First-principles data

Q: What does r2SCAN+rVV10 give for the (310) surface of AgCdGaTe3 (C2221)?
A: The adsorption energy of whole H2S in the try's functional is -0.80 eV.